## NaIF (space group I4/mmm)
r²SCAN results
calculated band gap: 0.49 eV